HSE06 ΔSCF on r2SCAN+rVV10 geometries predicts that a C atom (in a molecule with no bond to the surface; bonded to O and 2 C; one of 2 alike) of intact adsorbed hexafluoroacetylacetone (enol) on SiO2(101) (α-cristobalite, single SiOH: 4.9 nm⁻²) (coverage 0.61 per nm²) (remark: not checked against measurements; less sure, as electrons probably drifted into a level that the hole pulls down) has a ΔE_B(C 1s) vs. C bonded to O and 2 C in Hhfac(g) (heavy-neighbor distances 1.31, 1.36 and 1.52 Å) of -0.08 eV.